First-principles data

ordered AgBr0.75I0.25 (Pm-3m) | PET-OMAD-S (machine-learned potential) | heat of formation: -0.34 eV atom⁻¹
Zr4GeC2S (P-6m2) | PET-OMat-S (machine-learned potential) | heat of formation: -1.13 eV atom⁻¹